compound & system & functional & remark & d(Si–H) in the adsorbate [Å] \\
\hline
SiH$_4$ on the Si-terminated CoSi$_2$(111) surface with a precoverage of 4.0 Cp per nm² & 1.49 nm² cell & rev-vdW-DF2 & the layer has a lower arrangement that the search missed & 1.49 \\